When Ni (Fm-3m) (in tension along [110], other stresses relaxed) is calculated with GGA-PBEsol, the tensile stress (true) at 10% extension is 11.3 GPa and the tensile stress (true) at 12.5% extension is 9.56 GPa. We ran CCSD(T)//ωB97X-D3(BJ) on SiH(CH₃)₃ + N₂H₄ → Si(CH₃)₃(NHNH₂) + H₂ (gas-phase protonolysis) (remark: the same calculation in ωB97M-V missed its lab check on activation energies) and found that its Δ‡H at 298 K (singlet PES, referenced to separated reactants) is 169.4 kJ/mol. When SiCl₃CH₃ adsorbed on the Si-terminated (112) surface of tetragonal WSi₂ is calculated with r²SCAN+rVV10//rev-vdW-DF2 (remark: the same calculation in rev-vdW-DF2 missed its lab check on binding energies), the ΔG of adsorption at 200 °C and a pressure of 10 Pa, harmonic adsorbate model is 0.75 eV, the ΔG of adsorption at 300 °C and a pressure of 10 Pa, harmonic adsorbate model is 0.99 eV and the ΔG of adsorption at 400 °C and a pressure of 10 Pa, harmonic adsorbate model is 1.22 eV. When a Si dangling bond with mixed back-bonding (two O, one Si) near SiO₂-covered Si(110) (1.4 Å deep in a-SiO₂, measured from interface 1) is calculated with HSE (remark: one site in one model; this method missed its lab check), the U_eff (q = 0) is 0.92 eV.